{"compound": "bare AlN(10-10)", "system": "C atom (in C2H6N; bonded to 3 H and N; C-N 1.46 Å) of the adsorbed product of the step Ti(NMe2)4 → Ti(NMe2)3* + NMe2*, coverage 1.08 per nm²", "method": "r2SCAN ΔSCF on r2SCAN+rVV10 geometries", "remark": "not checked against measurements; the product may have lower forms", "C 1s core-level shift vs. C bonded to 3 H and N in gas-phase Ti(NMe2)4, averaged over 8 such atoms [eV]": -0.89, "initial-state part of the C 1s shift (relative to C bonded to 3 H and N in gaseous Ti(NMe2)4, a mean over 8 such atoms) [eV]": 0.25, "final-state (screening) part of the C 1s shift (relative to C bonded to 3 H and N in gaseous Ti(NMe2)4, a mean over 8 such atoms) [eV]": -1.14}
{"compound": "anatase TiO₂ supercell of 16 formula units with 1 Ti replaced by La and 1 Li added interstitially", "system": "most stable configuration found, fully relaxed cell", "method": "r2SCAN+rVV10", "remark": "this method missed its lab check; the rutile cell is partly reconstructed; the rutile cell can't hold a distortion that may lower it; these methods wrongly put other TiO2 phases below rutile", "total energy with respect to the rutile phase [meV per formula unit]": -22.1}
{"compound": "H interstitial in amorphous In-Ge-O (In:Ge = 5:1)", "system": "charge -1, H coordinated by Ge at 1.61 Å and In at 2.07 Å, nearest-neighbour O of H at 2.36 Å", "method": "r²SCAN", "remark": "a learned potential made the glass; this method's wavenumbers just missed their lab check", "highest harmonic wavenumber of H [cm^-1]": 1780, "Bader net charge on hydrogen [e]": -0.44}
{"compound": "Si(110) slab with H atoms on the remaining surface sites", "system": "band of the symmetric Ge-H stretch of GeH3 bonded to Ge (mixed with the symmetric Ge-H stretch of GeH3 bonded to Si; one mode per cell) at the reacting site after the step Ge2H6(g) → GeH3* + GeH3* (at two bonded surface atoms (bare Si and bare Ge)), cell covering 1.3 square nanometres", "method": "r2SCAN+rVV10", "remark": "the product may have lower forms", "average bond length for the stretching mode [Å]": 1.531, "interatomic force constant along the bond axis, from the Cartesian Hessian [eV/Å²]": 15.6, "band composition (share of the assigned motion) [%]": 76}